r2SCAN gives calcium and niobium co-doped GaN, hexagonal BN-like polymorph with planarity enforced, 33.3% and 16.7% of cation sites respectively (σ = 0, single SQS configuration, Ga24Ca16Nb8N48) (remark: not checked against measurements) a relative energy with respect to the wurtzite phase of 126.9 meV per formula unit. ωB97X-D3(BJ) gives an intermediate of the gas-phase protolysis Ta(NH2)I4 + NH3 → Ta(NH2)2I3 + HI (singlet, whose only reacting bonds are the old H-N and the new Ta-N) a distance between the H and I atoms that become bonded in the reaction of 2.35 Å and a MBO of the H–I bond that forms in the reaction of 0.30. rev-vdW-DF2 predicts that the band of the O-H stretch of OH bonded to Si (the lower in wavenumber of 2 such; one mode per cell) at the reacting site after the step Zn-O-H* + HfCl4 → Zn-O-HfCl3* + HCl (earlier: ZnMe2 binds at O-H and loses Me as CH4, then H2O replaces the grafted group's Me with OH, releasing CH4) on hydroxylated (101) face of α-cristobalite SiO2 with 4.9 OH nm⁻² present as single silanols (1.6 nm² supercell) (remark: such values missed their lab check in r2SCAN+rVV10; the product may have lower forms) has a harmonic vibrational wavenumber ν̃ of 3644 1/cm. optB88-vdW//rev-vdW-DF2 predicts that cyclo[C(CHO)CHCHCHCH] adsorbed on Ir(100) (remark: the same calculation in rev-vdW-DF2 missed its lab check) has a formation energy referenced to gas-phase H2O, CH4 and H2 of 4.73 eV. r2SCAN predicts that an O atom (bonded to 3 In and 1 Ga; 3.22 Å from the defect) at an O vacancy (charge 0; the missing O was bonded to 3 In and 1 Zn; nearest metals In at 1.8 Å, Zn at 2.1 Å, In at 2.3 Å, In at 2.3 Å and Ga at 3.3 Å) in amorphous In-Ga-Zn oxide (In:Ga:Zn = 2:1:1) (remark: such values missed their lab check; a learned potential made the glass) has a C_Q(¹⁷O) of -1.62 MHz and an electric-field-gradient (EFG) asymmetry η of 0.53. rev-vdW-DF2 gives SiHI3* → SiI3* + H* on the Ni/Si-terminated NiSi(010) surface (lattice parameters b < a < c) (remark: this method missed its lab check; no saddle was found on the path; a reactant or product has no intact minimum) an apparent activation energy along the proposed path, relative to the reactant in the gas phase of -2.16 eV. r2SCAN ΔSCF predicts that a Cr-for-Ti substitution (Cr(Ti)) in tetragonal SrTiO3 (charge +2, atom: O with 1 Cr at 1.71 Å, 1 Ti at 2.21 Å and 4 Sr at 2.78 to 2.84 Å, 1.7 Å from the defect) (remark: such values missed their lab check; metastable, as the same atoms form a lower defect) has an initial-state O 1s binding-energy shift with respect to the corresponding site in the pristine crystal of 1.66 eV. LC-ωPBE-D3(BJ)/SMD//B3LYP-D4 predicts that the aqueous cleavage of the Ge-N bond of GeF3-NH2 (a cluster model of the oxidised surface of a nitride of Ge) by H3PO4 (3 further explicit waters, etchant at 1 mol/L, associative path) (remark: this method missed its lab check; in ωB97M-V/SMD it lies below a neighboring minimum, so is no barrier from that side) has a free energy of TS1 (Ge–O formation with H transfer) relative to the isolated reactants at 25 °C of 28.6 kJ/mol. LDA gives perovskite CaTiO3 with 1 Nd for Ca and 1 Al for Ti in 8 formula units (one quasi-random cell, stress-free, space group P1, pseudocubic axes a ≤ b ≤ c) (remark: not checked against measurements; the perovskite cell's tilts and polarity may come from its cation order; includes local shifts around the defects) a mean Ti polar displacement along the a axis of 0.003 Å, a mean polar off-centring of titanium along the b axis of 0.000 Å and an average polar shift of Ti in the c direction of 0.016 Å. DD-PBE0 predicts that interstitial Cl in amorphous In-Ga-Zn oxide (In:Ga:Zn = 2:2:1) (at a site where it rests at charge -1 as a chloride ion, with Cl bonded to In at 2.54 Å, Fermi level at the conduction band minimum, against ½Cl2) (remark: a learned potential made the glass; not checked against measurements; one site in one model; includes a lasting rearrangement of the glass) has an E_f (q = -1) of -1.87 eV. r2SCAN predicts that vacancy-assisted Mn migration in MoP (No. 187) (occupying the Mo lattice site, associated with a missing Mo atom) has a Bader charge on Mn at the saddle point of 0.75 e, a magnetic moment of Mn at the transition state of 2.82 Bohr magnetons, a relaxation volume ΔV_rel at the transition state of 2.6 Å³, a d_min(Mn-P) at the TS of 2.32 Å and a d_min(Mn-Mo) at the TS of 2.58 Å. r2SCAN gives an In atom (with a share of the trapped electrons; neighbours O at 2.11, 2.12, 2.17 and 2.17 Å; nearest metal In at 2.94 Å; 1.87 Å from the defect) at an O vacancy (charge 0; the missing O was bonded to 2 In and 1 Ga; nearest metals In at 1.3 Å, In at 1.9 Å, Ga at 2.6 Å, Zn at 3.1 Å and In at 3.9 Å) in amorphous indium gallium zinc oxide with an atomic ratio of In:Ga:Zn = 4:1:1 (remark: not checked against measurements; a learned potential made the glass; with the core hole its sign may differ) an initial-state ΔBE(In 1s) vs. the In mean in the defect-free film of 0.03 eV and an initial-state ΔBE(In 1s) vs. the same atom without the defect of 0.38 eV.